{"formula": "ScAlB4", "sg": "P6/mmm", "xc": "PBEsol with the coupling to phonons", "Sommerfeld constant γ [mJ/(mol K²)]": 3.39}
{"formula": "LaTiVO6", "sg": "Cm", "xc": "DFT-HSE06", "computed band gap [eV]": 3.39}
{"formula": "Na2PbF6", "sg": "P-31m", "xc": "DFT-r2SCAN", "low-frequency dielectric constant": 5.3}
{"formula": "SnO2", "sg": "P2/m", "xc": "LDA, of the electrons alone", "optical refractive index": 2.065, "optical birefringence": 0.222, "measured": "SnO2 (cassiterite, P42/mnm): size of the birefringence 0.1 (single crystal, at 589 nm, natural mineral); SnO2 (tetragonal, P42/mnm): refractive index 1.997 (293 K)"}
{"formula": "KGdS4", "sg": "P4/nbm", "xc": "DFT-r2SCAN", "total magnetic moment per atom [μ_B/atom]": 0.00}
{"formula": "LiPbInSe3", "sg": "Cmcm", "xc": "DFT-r2SCAN", "electronic dielectric constant": 10.96}
{"formula": "AsTeCl", "sg": "C2/m", "xc": "rev-vdW-DF2", "crystallographic density D_x [g/cm3]": 4.91, "E_compound − E_competing phases [meV per atom]": 42}
{"formula": "Pd3Tl2Se2", "sg": "R-3m", "xc": "DFT-r2SCAN", "300 K resistivity of 8-nm-wide square nanowires calculated with the r²SCAN functional [uOhm cm]": 104.1}
{"formula": "LiRh6BeP3", "sg": "P-6m2", "xc": "isotropic Eliashberg theory in PBEsol", "superconducting transition temperature from isotropic Eliashberg theory [K]": 0.0}
{"formula": "Au2Tl2Br", "sg": "I4/mmm", "xc": "r²SCAN+rVV10", "enthalpy of formation [eV per atom]": -0.30}
{"formula": "Ga3SbSe2Br2", "sg": "Imm2", "xc": "DFT-HSE06", "mean atomic volume [A^3/atom]": 33.2}
{"formula": "BaHg", "sg": "Pm-3m", "xc": "DFT-PBE", "total magnetic moment per atom [μ_B/atom]": 0.00}
{"formula": "Rb2W4O13", "sg": "P1", "xc": "DFT-r2SCAN", "remark": "without LO-TO splitting", "ω_max(Γ) [cm^-1]": 994}
{"formula": "MgAl2Se4 spinel", "xc": "r²SCAN+rVV10", "total magnetic moment per atom [μ_B/atom]": 0.00}
{"formula": "CuGe2P3", "sg": "Cc", "xc": "DFT-r2SCAN", "crystallographic density D_x [g/cm3]": 4.37, "E_compound − E_competing phases [meV per atom]": -37, "cohesive energy E_c [eV per atom]": 3.78, "measured": "CuGe2P3 (phase not stated): density 4.318 g/cm³"}
{"formula": "LiBiSe2", "sg": "P3m1", "xc": "r²SCAN, of the electrons alone, at long wavelengths", "optical refractive index": 2.985, "optical birefringence": 0.855}